First-principles data

CaCoSb2, (101) film, about 8 Å thick (on the ordered crystal's own axes), with Sn for the outermost Sb by r2SCAN meta-GGA → density of states within about 0.2 eV of the Fermi level 0.488 states/eV per atom
rhombohedral GaIn3O8Sr2 (R-3m) by MACE-MPA-0 (machine-learned potential) → volume 15.1 Å³/atom
orthorhombic IrRh(001) (Pmmn), 10.8 Å thick by r2SCAN meta-GGA → surface energy 2.59 J/m2
tetragonal Mo5Nb2V (I4/mmm) by WC → density of states within about 0.4 eV of the Fermi level 0.625 states/eV per atom
stannite-type Cu2GeHgS4, Pd dopant on a Hg site, site fraction 1/4 by PBEsol+SOC (remark: doubtful: the moment doesn't fit the electron count, so bands are partly filled on this k-mesh) → net spin moment of the cell 0.563 μB, largest spin moment on one atom 0.158 μB, largest orbital moment on one atom, in size 0.044 μB
monoclinic Cl4HgK2(010) (C2/m), 8.3 Å thick by DFT (PBEsol) → electron affinity 3.34 eV
monoclinic Co2Ni5Pd4 (C2/m) by HSE06 hybrid DFT (remark: doubtful: the cells may be in different spin or electronic states, so their differences needn't come from the stated change) → net moment 0.93 μB/atom
monoclinic Cu6NiSc2(100) (C2/m), 10.9 Å thick by DFT (PBEsol) → density of states within about 0.2 eV of the Fermi level 0.510 states/eV per atom
alpha-cristobalite O2Si (P4_12_12), Fe dopant on a Si site, 12.5% Fe substitution by PBEsol+SOC → net spin moment of the cell 3.998 μB, largest spin moment on one atom 3.048 μB, largest orbital moment on one atom, in size 0.008 μB
orthorhombic CHf3Si (Cmcm), neutral missing Si atom, 30-atom host supercell by HSE06 hybrid DFT → density of states within about 0.4 eV of the Fermi level 0.430 states/eV per atom
orthorhombic Au2Se4SnSr (I222) by PET-OMat-S (machine-learned potential) → energy of formation -0.67 eV/atom
rhombohedral Cl6GeLi2Pb (R3) by r2SCAN meta-GGA → calculated widest gap near the Fermi level 4.157 eV, calculated gap between filled and empty levels 4.157 eV
hexagonal CoInNi2Sb (P-6m2), Hg dopant on an In site, site fraction 1/6 by r2SCAN meta-GGA (remark: doubtful) → net spin moment of the cell 4.678 μB
Ir4Rh5 (I4/mmm), neutral Rh-on-Ir antisite, 27-atom cell, Rh-rich by SCAN+rVV10 (remark: doubtful: it includes the strain energy of another functional's geometry) → defect formation energy -0.04 eV
Y4AgAl3 (P4/mmm) by DFT (PBEsol) → bulk modulus 69 GPa
tetragonal Co8Ge (I4/mmm), neutral Ge-on-Co antisite (next to 11 Co and 1 Ge), 27-atom supercell, Co-rich conditions by DFT (PBEsol) → defect formation energy 0.30 eV
monoclinic HfSe8V2Zr (C2/m), isolated sheet, 2-layer-thick film by HSE12s (remark: doubtful: this k-mesh is coarse for a metal) → work function 6.37 eV
tetragonal Mg2N4SiSn (I-42m), Ge dopant on a Si site, site fraction 1/5 by PET-OMAD-S (machine-learned potential) → substitution energy 2.26 eV
tetragonal S2Sn(110) (I-42d), 6.1 Å thick by GLLB-SC → calculated band gap 2.52 eV; vs observed: bulk S2Sn (berndtite, P-3m1): band gap = 2.1 eV
tetragonal Pb3S4SeSn2 (I4mm) by r2SCAN meta-GGA → lattice constant a 4.207 Å, lattice constant c 30.21 Å
orthorhombic Co3Ni(100) (Pmmn), 4.0 Å thick by DFT-LDA → net moment 1.52 μB/atom
tetragonal BeHg3Te4 (I-42m) by MACE-MPA-0 (machine-learned potential) → shear modulus (Hill average) 15.04 GPa, Young's modulus (Hill average) 39.73 GPa, elastic constant C11 49.03 GPa, elastic constant C12 30.67 GPa, elastic constant C13 31.27 GPa, elastic constant C33 48.28 GPa
trigonal ClIPb (P3m1), isolated sheet, 3-layer-thick film by vdW-DF-cx (remark: doubtful) → electron affinity 3.54 eV
Ti3MoRu2 (P4/mmm), (101) surface, 11.6 Å film by BLYP (remark: doubtful: it includes the strain energy of another functional's geometry) → surface energy 2.16 J/m2